Calculated properties

- ordered Al₀.₇₅In₀.₂₅P₀.₂₅As₀.₂₅Sb₀.₅ (Cm): PBEsol Vickers hardness (empirical model) 4.755 GPa, polycrystalline P-wave velocity 4.893 km/s, polycrystalline transverse sound velocity 2.708 km/s, Debye temperature derived from elastic moduli 301.8 K